Calculated properties

[HSE06] rubidium potassium thallium bromide Rb2KTlBr4 (space group P2/m, no. 10), V_Rb[0] center (site 2 of 2), supercell size: 32 atoms: calculated max. energy gap near E_F = 4.330 eV, total spin magnetic moment of the cell = 1 Bohr magnetons, highest spin magnetic moment among all atomic sites = 0.060 Bohr magnetons
[PBEsol] Ti2Zn5Sn intermetallic (space group Pbam, no. 55), Cd_Zn center (site 3 of 3), 1/20 substitution: electronic density of states near the Fermi level (within about 0.4 eV) = 0.429 states/eV per atom